First-principles data

* Au self-diffusion in the Σ5 (210)[001] symmetric tilt GB of fcc Au: PBEsol (remark: the same calculation in r2SCAN missed its lab check; may depend on the cell's width) migration energy of the Au self-interstitial atom (SIA) in the [001] direction 0.28 eV, migration energy of the Au self-interstitial atom (SIA) in the [1-20] direction 0.28 eV